Q: What does HSE06 give for Mg2CdSc6Zn3 [No. 65]?
A: The formation energy from the elements is -0.27 eV per atom.

Task: estimate the r2SCAN+D3(BJ)-ATM result for BaMg2Bi2O8 [No. 148].
Answer: formation energy from the elements -1.82 eV per atom

Q: What does r²SCAN give for MgZrRhCu [No. 216]?
A: The formation energy from the elements is -0.44 eV per atom.

Q: What does PET-MAD-S 1.6 (machine-learned potential) give for BaMgAg2Al [I-4m2]?
A: The formation energy from the elements is -0.25 eV per atom.